DFT results

Task: estimate the r2SCAN result for NaLi₄Ag₃F₁₂ (space group Im3̄, No. 204).
Answer: magnetic moment 0.1 μB per atom

Q: What does r2SCAN give for V₂Co₃Ir₃ (space group Pmmm, No. 47)?
A: The magnetic moment is 0.0 μB per atom.